First-principles data

compound, space group, system, theory, Seebeck coefficient at 900 K (doping 1e+18 per cm³) [μV/K], Seebeck coefficient at 900 K (doping 1e+19 per cm³) [μV/K], Seebeck coefficient at 900 K (doping 1e+20 per cm³) [μV/K], Seebeck coefficient at 900 K (doping 1e+21 per cm³) [μV/K]
orthorhombic BaCaTaN3, "Cmcm, no. 63", p-type carriers, r²SCAN + spin-orbit coupling, 807, 609, 411, 216